DFT results

With PBEsol ΔSCF on HSE06 geometries, we obtain for an As atom (bonded to 1 Si at 2.42 Å, 1 Ga at 2.48 Å and 1 In at 2.67 Å; bonded to the added Si; 0.5 Å into the In0.5Ga0.5As from the interface) at a Ga dangling bond (backed by three As) with Si in place of the Ga (charge +1; spin moment 1 μB; 1.0 Å into the In0.5Ga0.5As from the interface) in a stack of Al$_2$O$_3$ film on the In$_{0.5}$Ga$_{0.5}$As(110) substrate (remark: atoms' shifts narrowly missed their lab check; one small model of the interface; the alloy is an ordered stand-in; the mean of any spin-split line) a core-level As 3d binding-energy shift (relative to the same atom without the defect) of 0.50 eV. With r2SCAN ΔSCF, we obtain for a complex of an interstitial hydrogen atom and sulfur incorporated on the arsenic sublattice in CuAu-type InGaAs$_2$ (In and Ga in alternate (001) planes (the real alloy is mostly random), charge 0, atom: As with 2 Ga at 2.45 to 2.46 Å and 2 In at 2.61 to 2.64 Å, 3.0 Å from the defect) (remark: such values missed their lab check; one k-point can split like atoms by about 0.3 eV) a core-level As 3d binding-energy shift (relative to the perfect crystal) of -0.13 eV, an initial-state part of the As 3d shift (relative to the perfect crystal) of -0.15 eV and a final-state (screening) part of the As 3d shift (relative to the perfect crystal) of 0.02 eV.